Computed values

* rutile tin(IV) oxide, Co$_\text{Sn}$, charge 0, spin 1/2, about D2h symmetry, nucleus: Sn with 6 O at 2.06 to 2.07 Å, 5.74 Å from the atom with the most spin, mean of 8 alike: DFT-HSE06 (remark: the isotropic part lacks core polarization) isotropic ¹¹⁹Sn hyperfine coupling a -3.91 MHz, axial ¹¹⁹Sn hyperfine coupling b (A∥ = a + 2b) -0.11 MHz